Computed values

formula	case	functional	remark	Gibbs energy of the product complex relative to the separated reactants (25 °C) [kJ/mol]
the aqueous cleavage of the Ge-Si bond of Ge(SiH3)(OH)2-SiH3 (a cluster model of SiGe) by HF2⁻ with NH4⁺	3 further explicit waters, etchant at 1 mol/L, its parts already together, associative path	PBE0-D3(BJ)/SMD//B3LYP-D4	this method missed its lab check	-2.2
rupture of the Si–O linkage of Si(OSiH3)2(OH)-OSiH3 (a molecular model of SiO2) on attack by HF together with HCl in water	with 3 extra water molecules treated explicitly, 1 mol L⁻¹ preassembled etchant, via an associative pathway	ωB97M-V/SMD//B3LYP-D4	this method missed its lab check	9.3